First-principles data

formula & symmetry & system & lab value & method & remark & EA [eV] \\
\hline
Ba$_2$AgSb(110) & Fm-3m & d$_{slab}$ = 8.9 Å & - & HSE06@PBE & doubtful: the step to a band edge, which was taken from another method's bands, may not hold here & 2.56 \\
WSTe & P63mc & sheet, 2 layers & - & DFT (LDA) & doubtful & 3.33 \\
rock-salt PbSe & Fm-3m & (110) surface, 13.1 Å film & PbSe (Fm-3m): electron affinity = 4.2 eV & DFT (PBEsol) & - & 3.96 \\
MgZnO$_2$ & - & (010) surface slab, thickness ≈ 11 Å, indexed as {10-10} in the underlying hexagonal cell, Cd substituted for the outermost Mg & - & PW91 & - & 4.46 \\